{"compound": "V2CuAu", "space_group": "P4mm", "method": "r2SCAN meta-GGA", "theoretical energy band gap [eV]": 0.00}